DFT results

PBEsol ΔSCF on r2SCAN+rVV10 geometries gives an N atom (in N2; bonded to N, and to 3 Mo of the surface; one of 2 alike) of reacted N2O (split into N2 (on Mo) and O (on Mo)) on bare Mo(110) (coverage 0.89 per nm²) (remark: other products may be lower) a N 1s BE (vs. EF, one-point calibration to experiment) of 398.56 eV.